Computed values

We ran PBE on orthorhombic SrSi6 [Cmcm] (remark: doubtful: it includes the strain energy of another functional's geometry) and found that its ΔHf is -0.1 eV atom⁻¹.

When tetragonal LaNiBN [P4/nmm] is calculated with PBEsol, the ΔHf is -1.0 eV atom⁻¹.

When monoclinic Hf2SSe2Te [Cm] is calculated with PBE+D3(BJ), the ΔHf is -1.3 eV atom⁻¹.

When rhombohedral copper chromium disulfide (CuCrS2) [R3m] is calculated with LDA (remark: doubtful: it includes the strain energy of another functional's geometry), the ΔHf is -0.6 eV atom⁻¹.

We ran PBEsol on MoSi2-type Ti2Zn and found that its ΔHf is -0.2 eV atom⁻¹.

We ran rev-vdW-DF2 on monoclinic HfZrSn2S8 [Pm] and found that its ΔHf is -1.1 eV atom⁻¹.

When monoclinic AlPN2 [C2/m] is calculated with MACE-MPA-0 (machine-learned potential) (remark: doubtful: it includes the strain energy of another functional's geometry), the ΔHf is -0.5 eV atom⁻¹.

We ran PBE on YCuZn2 [Fm-3m] and found that its ΔHf is -0.2 eV atom⁻¹.

When orthorhombic silica (SiO2) [Pna2_1] is calculated with PBE, the ΔHf is -2.8 eV atom⁻¹. As measured, SiO2 (alpha quartz, P3121) has a formation enthalpy of -910.94 kJ/mol.

When rhombohedral CdZn4S3Te2 [R3m] is calculated with LDA (remark: doubtful: it includes the strain energy of another functional's geometry), the ΔHf is -0.6 eV atom⁻¹.

We ran PBEsol on trigonal TiNb3C2N2 [P3m1] (remark: doubtful: it includes the strain energy of another functional's geometry) and found that its ΔHf is -0.8 eV atom⁻¹.

When orthorhombic GeSiO4 [Cmmm] is calculated with r²SCAN+D3(BJ)-ATM, the ΔHf is -2.4 eV atom⁻¹.